Simulation summary

At the DFT-PBEsol level, cubic germanium monoselenide(210) surface (remark: perhaps lowered by a distortion) shows a surface energy of 0.3 J/m².
At the DFT-r2SCAN level, AlCa3O12Ti3Y(101) surface [Pc, No. 7] shows a surface energy of 1.4 J/m².